According to harmonic transition-state theory on r²SCAN+rVV10//rev-vdW-DF2, Si2Cl6* → SiCl2SiCl3* + Cl* on Ni/Si-terminated NiSi(111) with 1.7 preadsorbed CH2CHCH2 per nm² (surface cell area 1.16 nm²) (remark: the same calculation in rev-vdW-DF2 missed its lab check on clean surfaces' barriers; may be too fast, as any rise to the separated fragments isn't counted) has a log10 of the forward rate constant in s⁻¹ (200 °C) of 5.1, a log10 of the forward rate constant in s⁻¹ (300 °C) of 6.4, a log10 of the forward rate constant in s⁻¹ (400 °C) of 7.3 and a log10 of the reaction probability per collision from the gas (300 °C, if the layer doesn't block it) of -5.3.
At the harmonic transition-state theory on optB88-vdW//rev-vdW-DF2 level, the bond scission of adsorbed CH4 that gives CH3* and H* on iridium (100) (remark: the same calculation in rev-vdW-DF2 missed its lab check on barriers) shows a log10 of the forward rate constant in s⁻¹ (200 °C) of 7.1, a log10 of the forward rate constant in s⁻¹ (300 °C) of 7.8, a log10 of the forward rate constant in s⁻¹ (400 °C) of 8.2, a log10 of the backward rate constant in s⁻¹ (300 °C, per site at unit coverages) of 7.5 and a log10 of the reaction probability per collision from the gas (300 °C) of -3.2.
At the harmonic transition-state theory on r²SCAN+rVV10//rev-vdW-DF2 level, the bond-breaking step that turns adsorbed CHOH into adsorbed HCO plus hydrogen adatom on Hf/N-terminated HfN(100) (remark: the same calculation in rev-vdW-DF2 missed its lab check on barriers) shows a log10 of the forward rate constant in s⁻¹ (200 °C) of 7.1, a log10 of the forward rate constant in s⁻¹ (300 °C) of 8.0, a log10 of the forward rate constant in s⁻¹ (400 °C) of 8.6 and a log10 of the backward rate constant in s⁻¹ (300 °C, per site at unit coverages) of -6.3.
According to harmonic transition-state theory on RPBE//rev-vdW-DF2, the CHNH2* fragmentation step giving NH2* + CH* on a Ti5Si3(0001) slab with an Si/Ti mixed termination (remark: the program warned about an electronic state) has a log10 of the forward rate constant in s⁻¹ (200 °C) of 7.4, a log10 of the forward rate constant in s⁻¹ (300 °C) of 8.6, a log10 of the forward rate constant in s⁻¹ (400 °C) of 9.4 and a log10 of the backward rate constant in s⁻¹ (300 °C, per site at unit coverages) of -1.6.
According to harmonic transition-state theory on r²SCAN+rVV10//rev-vdW-DF2, the elementary step MoOBr4* + * → MoOBr3* + Br* on Mo5Si3(110) with Si termination (remark: the same calculation in rev-vdW-DF2 missed its lab check on barriers) has a log10 of the forward rate constant in s⁻¹ (200 °C) of 11.8, a log10 of the forward rate constant in s⁻¹ (300 °C) of 12.0, a log10 of the forward rate constant in s⁻¹ (400 °C) of 12.1, a log10 of the backward rate constant in s⁻¹ (300 °C, per site at unit coverages) of 0.7 and a log10 of the reaction probability per collision from the gas (300 °C) of 0.0.
According to harmonic transition-state theory on optB88-vdW//rev-vdW-DF2, the dissociation of adsorbed RhCl(CO)2 into adsorbed Rh(CO)2 and Cl on CO-precovered Rh(211) (7.5 CO per nm²) (surface cell area 1.07 nm²) (remark: the same calculation in rev-vdW-DF2 missed its lab check on clean surfaces' barriers; may be too fast, as any rise to the separated fragments isn't counted) has a log10 of the forward rate constant in s⁻¹ (200 °C) of 5.4, a log10 of the forward rate constant in s⁻¹ (300 °C) of 6.7 and a log10 of the forward rate constant in s⁻¹ (400 °C) of 7.7.
According to harmonic transition-state theory on RPBE//rev-vdW-DF2, the reaction Sc(Me-amd)Cp2* → Sc(CH3NC(CH3)NCH2)Cp2* + H* on Al/Sc-terminated Al3Sc(111) precovered with 15.3 Al per nm² (2.03 nm² cell, Me-amd: N,N'-dimethylacetamidinate) (remark: the surface itself rearranges; the layer rearranges into a higher form than its reference, and a lower one may exist; only an estimate, as no saddle converged; may be too fast, as any rise to the separated fragments isn't counted; the reactant is unbound in this method, so this means little) has a log10 of the forward rate constant in s⁻¹ (200 °C) of -2.2, a log10 of the forward rate constant in s⁻¹ (300 °C) of 0.3 and a log10 of the forward rate constant in s⁻¹ (400 °C) of 2.0.
At the harmonic transition-state theory on optB88-vdW//rev-vdW-DF2 level, the elementary step CH3C(CH3)N* + * → CH3CCH3* + N* on Ni2Al3(10-11) with Al termination (remark: the same calculation in rev-vdW-DF2 missed its lab check on barriers) shows a log10 of the forward rate constant in s⁻¹ (200 °C) of 6.6, a log10 of the forward rate constant in s⁻¹ (300 °C) of 7.9, a log10 of the forward rate constant in s⁻¹ (400 °C) of 8.8 and a log10 of the backward rate constant in s⁻¹ (300 °C, per site at unit coverages) of -0.6.
At the harmonic transition-state theory on r²SCAN+rVV10//rev-vdW-DF2 level, the reaction AlH3(N(CH3)3)* → AlH3* + N(CH3)3* on Al-terminated Al3Ti(110) precovered with 17.1 Al per nm² (surface cell area 1.4 nm²) (remark: the same calculation in rev-vdW-DF2 missed its lab check on clean surfaces' barriers; may be too fast, as any rise to the separated fragments isn't counted) shows a log10 of the forward rate constant in s⁻¹ (200 °C) of 2.9, a log10 of the forward rate constant in s⁻¹ (300 °C) of 4.8, a log10 of the forward rate constant in s⁻¹ (400 °C) of 6.0 and a log10 of the reaction probability per collision from the gas (300 °C) of -3.3.
At the harmonic transition-state theory on RPBE//rev-vdW-DF2 level, the reaction OH* → H* + O* on Co/Si-terminated CoSi2(110) shows a log10 of the forward rate constant in s⁻¹ (200 °C) of 5.3, a log10 of the forward rate constant in s⁻¹ (300 °C) of 6.6, a log10 of the forward rate constant in s⁻¹ (400 °C) of 7.5 and a log10 of the backward rate constant in s⁻¹ (300 °C, per site at unit coverages) of 1.8.
At the harmonic transition-state theory on r²SCAN+rVV10//rev-vdW-DF2 level, the reaction Cu(P(CH3)3)(Cp)* → Cu(P(CH3)3)* + (Cp)* on Cu(111) (remark: the same calculation in rev-vdW-DF2 missed its lab check on barriers; no saddle, as the path falls straight to the products) shows a log10 of the forward rate constant in s⁻¹ (200 °C) of 12.2, a log10 of the forward rate constant in s⁻¹ (300 °C) of 12.2, a log10 of the forward rate constant in s⁻¹ (400 °C) of 12.1, a log10 of the backward rate constant in s⁻¹ (300 °C, per site at unit coverages) of 9.9 and a log10 of the reaction probability per collision from the gas (300 °C) of 0.0.
At the harmonic transition-state theory on rev-vdW-DF2 level, AlH(CH3)* → AlH* + CH3* on Al-terminated NiAl(100) (remark: this method missed its lab check on barriers) shows a log10 of the forward rate constant in s⁻¹ (200 °C) of 4.8, a log10 of the forward rate constant in s⁻¹ (300 °C) of 6.0, a log10 of the forward rate constant in s⁻¹ (400 °C) of 6.9 and a log10 of the backward rate constant in s⁻¹ (300 °C, per site at unit coverages) of 4.0.
According to harmonic transition-state theory on RPBE//rev-vdW-DF2, Ru(acac)3* ⟶ Ru(acac)2* + acac* over Ru(10-15) at a precoverage of 5.9 NH nm⁻² (1.69 nm² cell, acac: acetylacetonate) (remark: the layer rearranges into a higher form than its reference, and a lower one may exist; the search may have missed a lower arrangement of the layer; may be too fast, as any rise to the separated fragments isn't counted; the reactant is unbound in this method, so this means little) has a log10 of the forward rate constant in s⁻¹ (200 °C) of 10.1, a log10 of the forward rate constant in s⁻¹ (300 °C) of 10.6 and a log10 of the forward rate constant in s⁻¹ (400 °C) of 10.9.
According to harmonic transition-state theory on r²SCAN+rVV10//rev-vdW-DF2, the reaction SiH3Br* → SiH3* + Br* on Sc/Si-terminated ScSi(010) (axes c < a < b) (remark: the same calculation in rev-vdW-DF2 missed its lab check on barriers; the saddle has no imaginary mode on a rigid slab; it probably has a faster way to split; the saddle is mainly another motion than the bond's breaking) has a log10 of the forward rate constant in s⁻¹ (200 °C) of 12.1, a log10 of the forward rate constant in s⁻¹ (300 °C) of 12.1, a log10 of the forward rate constant in s⁻¹ (400 °C) of 12.2, a log10 of the backward rate constant in s⁻¹ (300 °C, per site at unit coverages) of 0.2 and a log10 of the reaction probability per collision from the gas (300 °C) of 0.0.
According to harmonic transition-state theory on optB88-vdW//rev-vdW-DF2, the dissociation of SiH3Cl* into SiH3* and Cl* on the Si-terminated NbSi2(10-12) surface precovered with 13.7 Si atoms/nm² (surface cell area 1.53 nm²) (remark: the same calculation in rev-vdW-DF2 missed its lab check on clean surfaces' barriers; the layer has a lower arrangement that the search missed) has a log10 of the forward rate constant in s⁻¹ (200 °C) of 5.6, a log10 of the forward rate constant in s⁻¹ (300 °C) of 6.7, a log10 of the forward rate constant in s⁻¹ (400 °C) of 7.5 and a log10 of the reaction probability per collision from the gas (300 °C) of -4.4.
At the harmonic transition-state theory on RPBE//rev-vdW-DF2 level, *MoOF4 → *MoOF3 + *F on Mo(110) predosed with zinc to 14.3 atoms nm⁻² (surface cell area 1.12 nm²) (remark: DFT didn't follow the whole path; may be too fast, as any rise to the separated fragments isn't counted) shows a log10 of the forward rate constant in s⁻¹ (200 °C) of 6.3, a log10 of the forward rate constant in s⁻¹ (300 °C) of 7.4, a log10 of the forward rate constant in s⁻¹ (400 °C) of 8.2 and a log10 of the reaction probability per collision from the gas (300 °C) of -6.4.
At the harmonic transition-state theory on r²SCAN+rVV10//rev-vdW-DF2 level, the surface reaction NiCl2(ads) + Al(ads) → AlCl(ads) + NiCl(ads) on Ni(111) (remark: the same calculation in rev-vdW-DF2 missed its lab check on barriers; the saddle is only one stage's, and another may be higher; a lower minimum lies just before the saddle; DFT didn't follow the whole path) shows a log10 of the forward rate constant in s⁻¹ (200 °C, per site at unit coverages) of 13.0, a log10 of the forward rate constant in s⁻¹ (300 °C, per site at unit coverages) of 13.1 and a log10 of the forward rate constant in s⁻¹ (400 °C, per site at unit coverages) of 13.1.
At the harmonic transition-state theory on RPBE//rev-vdW-DF2 level, the dissociation of adsorbed Si3H8 into adsorbed SiH3SiH2 and SiH3 on Si-terminated NiSi2(111) with 15.6 preadsorbed Ni atoms per nm² (surface cell area 1.15 nm²) (remark: an adsorbate has partly split; it may split as it lands; the barrier may be far too high, as the path may not begin at the reactant's lowest pose; the saddle is mainly another motion than the bond's breaking) shows a log10 of the forward rate constant in s⁻¹ (200 °C) of 5.7, a log10 of the forward rate constant in s⁻¹ (300 °C) of 6.9 and a log10 of the forward rate constant in s⁻¹ (400 °C) of 7.8.
According to harmonic transition-state theory on RPBE//rev-vdW-DF2, the reaction Pt(CH2CHCH2)2* → Pt(CH2CHCH2)* + CH2CHCH2* on Si-terminated PtSi(011) (axes b < a < c) precovered with 3.8 CH2CHCH2 per nm² (surface cell area 1.58 nm²) (remark: the layer rearranges into a higher form than its reference, and a lower one may exist; no saddle, and the path may rise further; may be too fast, as any rise to the separated fragments isn't counted) has a log10 of the forward rate constant in s⁻¹ (200 °C) of 10.9, a log10 of the forward rate constant in s⁻¹ (300 °C) of 11.4 and a log10 of the forward rate constant in s⁻¹ (400 °C) of 11.7.
According to harmonic transition-state theory on r²SCAN+rVV10//rev-vdW-DF2, the bond scission of adsorbed CFO that gives CO* and F* on platinum (111) (remark: the same calculation in rev-vdW-DF2 missed its lab check on barriers) has a log10 of the forward rate constant in s⁻¹ (200 °C) of 9.9, a log10 of the forward rate constant in s⁻¹ (300 °C) of 10.4, a log10 of the forward rate constant in s⁻¹ (400 °C) of 10.7 and a log10 of the backward rate constant in s⁻¹ (300 °C, per site at unit coverages) of 7.8.
At the harmonic transition-state theory on rev-vdW-DF2 level, the reaction Ru(Cp)* → Ru(cyclo[CCHCHCHCH])* + H* on Al/Ru-terminated RuAl(110) (remark: this method missed its lab check on barriers) shows a log10 of the forward rate constant in s⁻¹ (200 °C) of 3.1, a log10 of the forward rate constant in s⁻¹ (300 °C) of 4.7 and a log10 of the forward rate constant in s⁻¹ (400 °C) of 5.9.
According to harmonic transition-state theory on optB88-vdW//rev-vdW-DF2, the reaction CH3CH2C* → CH3CHC* + H* on Si-terminated HfSi(210) (axes b < c < a) (remark: the same calculation in rev-vdW-DF2 missed its lab check on barriers) has a log10 of the forward rate constant in s⁻¹ (200 °C) of 7.9, a log10 of the forward rate constant in s⁻¹ (300 °C) of 8.8, a log10 of the forward rate constant in s⁻¹ (400 °C) of 9.4 and a log10 of the backward rate constant in s⁻¹ (300 °C, per site at unit coverages) of 8.9.
At the harmonic transition-state theory on optB88-vdW//rev-vdW-DF2 level, the reaction Cu(CH3NC(CH3)NCH2)* → Cu* + CH3NC(CH3)NCH2* on Al/Cu-terminated η2-CuAl(001) (axes b < c < a) (remark: the same calculation in rev-vdW-DF2 missed its lab check on barriers) shows a log10 of the forward rate constant in s⁻¹ (200 °C) of 7.3, a log10 of the forward rate constant in s⁻¹ (300 °C) of 8.3, a log10 of the forward rate constant in s⁻¹ (400 °C) of 9.0 and a log10 of the backward rate constant in s⁻¹ (300 °C, per site at unit coverages) of 5.7.
According to harmonic transition-state theory on optB88-vdW//rev-vdW-DF2, the reaction NiCp(NO)* → Ni(NO)* + (Cp)* on Ni-terminated δ-Ni2Si(100) (axes b < a < c) precovered with 2.9 N(CH3)2 per nm² (1.05 nm² cell) (remark: the same calculation in rev-vdW-DF2 missed its lab check on clean surfaces' barriers; the layer rearranges into a higher form than its reference, and a lower one may exist; an adsorbate's ring lies on the surface, and has nearly left its metal; the barrier may be too high, as the path starts above the reactants' lowest state; a lower path, on which other bonds change too, may exist; may be too fast, as any rise to the separated fragments isn't counted) has a log10 of the forward rate constant in s⁻¹ (200 °C) of -1.2, a log10 of the forward rate constant in s⁻¹ (300 °C) of 1.4 and a log10 of the forward rate constant in s⁻¹ (400 °C) of 3.2.